With hybrid DFT (HSE06), we obtain for tetragonal NiP₂Y (I4̄m2, tetragonal) a density of states within about 0.2 eV of the Fermi level of 0.247 states/eV per atom, a mean Fermi velocity of 7.712 10⁵ m/s, a shear modulus (Hill average) of 86.53 GPa, a Young's modulus (Hill average) of 211.9 GPa, an elastic constant C11 of 224.4 GPa and an elastic constant C12 of 82.94 GPa. Calculations on tetragonal AlNbNiRu (I4̄m2, tetragonal) (at 4 GPa) with rSCAN yield a density of states within about 0.2 eV of the Fermi level of 0.589 states/eV per atom and a mean Fermi velocity of 2.454 10⁵ m/s. Calculations on V2Mo (Fmmm) with DFT (r2SCAN) yield a density of states within about 0.2 eV of the Fermi level of 1.084 states/eV per atom, a mean Fermi velocity of 4.483 10⁵ m/s, a Drude plasma energy (mean over directions) of 7.297 eV and a resistivity times mean free path, ρλ (mean over directions) of 5.231 10⁻¹⁶ Ω m². Calculations on TiCoCuGa (F-43m) (at 4 GPa) with rMS-RPBEl yield a density of states within about 0.2 eV of the Fermi level of 0.866 states/eV per atom and a mean Fermi velocity of 2.565 10⁵ m/s. With WC, we obtain for LuAgSn (P63mc) a density of states within about 0.2 eV of the Fermi level of 0.164 states/eV per atom. Calculations on orthorhombic Ag₃Ni₅ (Cmmm, orthorhombic) with AM05 yield a density of states within about 0.2 eV of the Fermi level of 1.418 states/eV per atom, a spin polarisation near the Fermi level of -68.53 % and a largest spin moment on one atom of 0.503 μB. Calculations on tetragonal CuGeSr (I4₁md, tetragonal) with HSEsol yield a density of states within about 0.2 eV of the Fermi level of 0.382 states/eV per atom. With DFT-LDA, we obtain for tetragonal PSiSr (P4/nmm, tetragonal) a density of states within about 0.2 eV of the Fermi level of 0.299 states/eV per atom. With DFT (PBEsol), we obtain for orthorhombic CuFe₂Pd₄Pt (Cmmm, orthorhombic) (at 4 GPa) a density of states within about 0.2 eV of the Fermi level of 0.682 states/eV per atom, a spin polarisation near the Fermi level of -35.00 % and a largest spin moment on one atom of 3.213 μB. Calculations on orthorhombic NTiW (Imma, orthorhombic) with r2SCAN+SOC yield a density of states within about 0.2 eV of the Fermi level of 0.485 states/eV per atom. Calculations on β-CoGa (at 3 GPa) with DFT-LDA yield a density of states within about 0.2 eV of the Fermi level of 0.673 states/eV per atom and a mean Fermi velocity of 2.772 10⁵ m/s. Calculations on orthorhombic GaLaZn (Ima2, orthorhombic) (on the lattice of LaZnAl) with rev-vdW-DF2 yield a density of states within about 0.2 eV of the Fermi level of 0.475 states/eV per atom. Calculations on Ru2Ni3Ag (P4/mmm) with r2SCAN-L yield a density of states within about 0.2 eV of the Fermi level of 1.359 states/eV per atom. Calculations on hexagonal HfSiZr (P6₃/mmc, hexagonal) with DFT (PBEsol) yield a density of states within about 0.2 eV of the Fermi level of 0.385 states/eV per atom, a shear modulus (Hill average) of 73.29 GPa, a Young's modulus (Hill average) of 186.9 GPa, an elastic constant C11 of 240.8 GPa, an elastic constant C12 of 112.2 GPa and an elastic constant C13 of 70.36 GPa. Calculations on LaPdZn2Al (Imm2) with r2SCAN+D3(BJ) yield a density of states within about 0.2 eV of the Fermi level of 0.660 states/eV per atom. With AM05, we obtain for CrB-type yttrium monosilicide (Cmcm, orthorhombic) a density of states within about 0.2 eV of the Fermi level of 0.541 states/eV per atom and a mean Fermi velocity of 4.307 10⁵ m/s.